DFT results

monoclinic Pd1 Y8 Zn2 (space group C2/m) was studied in DFT-r2SCAN, where its Bader volume averaged over Y sites equals 22.7 Å3, its Bader volume averaged over Pd sites equals 41.8 Å3 and its Bader volume averaged over Zn sites equals 37.5 Å3.
tetragonal Al3 Mg1 Pd4 (space group P4/mmm) was studied in DFT-r2SCAN, where its Bader volume averaged over Mg sites equals 5.1 Å3, its Bader volume averaged over Pd sites equals 22.3 Å3 and its Bader volume averaged over Al sites equals 7.2 Å3.
Within DFT-r2SCAN, monoclinic Ta4 Ti4 W3 (space group C2/m) is found to have a Bader volume averaged over Ti sites of 11.5 Å3, a Bader volume averaged over Ta sites of 18.9 Å3 and a Bader volume averaged over W sites of 21.7 Å3.
monoclinic In2 K2 O6 Ru1 (space group C2/m) was studied in DFT-r2SCAN, where its Bader volume averaged over K sites equals 18.8 Å3, its Bader volume averaged over In sites equals 12.3 Å3, its Bader volume averaged over Ru sites equals 11.2 Å3 and its Bader volume averaged over O sites equals 14.7 Å3.
Within DFT-r2SCAN, EuMgAg5 (space group I-4m2) is found to have a Bader volume averaged over Eu sites of 20.1 Å3, a Bader volume averaged over Mg sites of 6.7 Å3 and a Bader volume averaged over Ag sites of 23.0 Å3.
tetragonal Hg1 Pa3 (space group P4/mmm) was studied in DFT-r2SCAN, where its Bader volume averaged over Pa sites equals 24.2 Å3 and its Bader volume averaged over Hg sites equals 24.3 Å3.
Within DFT-r2SCAN, monoclinic Ca1 N3 W1 (space group C2/m) is found to have a Bader volume averaged over Ca sites of 13.1 Å3, a Bader volume averaged over W sites of 11.6 Å3 and a Bader volume averaged over N sites of 15.9 Å3.
Within DFT-r2SCAN, trigonal Co1 Ir2 Sc3 (space group P-3m1) is found to have a Bader volume averaged over Sc sites of 9.9 Å3, a Bader volume averaged over Co sites of 17.3 Å3 and a Bader volume averaged over Ir sites of 25.5 Å3.
Within r²SCAN+U, hexagonal Ba3 Fe2 O9 Ru1 (space group P6_3mc) is found to have a Bader volume averaged over Ba sites of 21.5 Å3, a Bader volume averaged over Fe sites of 7.5 Å3, a Bader volume averaged over Ru sites of 9.2 Å3 and a Bader volume averaged over O sites of 12.5 Å3.
La5Ge2C2 (space group Pbam) was studied in DFT-r2SCAN, where its Bader volume averaged over La sites equals 25.5 Å3, its Bader volume averaged over Ge sites equals 35.6 Å3 and its Bader volume averaged over C sites equals 16.2 Å3.
monoclinic Ba1 Be1 Cl4 (space group P2_1/m) was studied in r²SCAN+rVV10, where its Bader volume averaged over Ba sites equals 26.4 Å3, its Bader volume averaged over Be sites equals 1.8 Å3 and its Bader volume averaged over Cl sites equals 33.3 Å3.
Within r²SCAN+U, monoclinic Cl8 K1 Li1 Pu2 (space group P2/m) is found to have a Bader volume averaged over K sites of 20.9 Å3, a Bader volume averaged over Li sites of 4.2 Å3, a Bader volume averaged over Pu sites of 21.0 Å3 and a Bader volume averaged over Cl sites of 35.6 Å3.